## TiGe (Cmcm, no. 63)
r2SCAN meta-GGA results
electron occupation of the 3d subshell per titanium atom: 3.0
occupied Ti 3d band center relative to the Fermi level: -2.02 eV
electron occupation of the 4s subshell per germanium atom: 1.3
occupied Ge 4s band center relative to the Fermi level: -9.63 eV
electron occupation of the 4p subshell per germanium atom: 3.0
occupied Ge 4p band center relative to the Fermi level: -3.87 eV

## lithium tetrachlorozincate (Li₂ZnCl₄) (Fd-3m, no. 227)
r2SCAN meta-GGA results
principal component of the electric field gradient at the lithium site: 0.051 ×10²¹ V/m²
Li quadrupolar asymmetry parameter η_Q: 0.00
size of the Li NMR quadrupolar coupling C_Q: 0.049 MHz
maximum lithium nuclear quadrupole resonance (NQR) frequency: 0.025 MHz
principal component of the electric field gradient at the zinc site: 0.00 ×10²¹ V/m²
principal component of the electric field gradient at the chlorine site: 11.7 ×10²¹ V/m²

## TiCr₂Ni₉ (P4/mmm, no. 123)
r2SCAN meta-GGA results
Ti-3d N(E_F) per eV per Ti atom: 0.18
Cr-3d N(E_F) per eV per Cr atom: 1.09
Ni-3d N(E_F) per eV per Ni atom: 0.72

## chalcanthite (CuSO₄·5H₂O)
r2SCAN+rVV10 results
m_e* at 15° from [110]: 39 m_0

## C₁₄H₃₄N₄O₄ (P-1, no. 2)
r2SCAN+rVV10 results
energy spacing of the two uppermost valence bands: 0.04 eV

## SrPd₃P (Cm, no. 8)
r2SCAN meta-GGA results
ε_1 at 633 nm: 4.1
optical dielectric constant (imaginary part, 633 nm): 16

## Tl2HgCl2F2 (I4/mmm)
r2SCAN+rVV10 shifted to the HSE06 gap results
direct absorption edge (α = 1 μm⁻¹): 3.91 eV
computed onset energy in excess of the band gap E_g: 0.93 eV
direct absorption edge (α = 10 μm⁻¹): 3.94 eV
direct-transition absorption coefficient α(589 nm): 0.00 per μm
ideal solar cell efficiency for a 0.5 μm thick absorber with direct absorption only: 0.1 %

## Y2Te5O13 (P-1)
r2SCAN+rVV10 results
ΔE_hull: 5 meV/atom
energy of cohesion: 4.83 eV/atom
crystallographic density D_x: 5.64 g/cc
ΔE_f with SOC: -1.900 eV/atom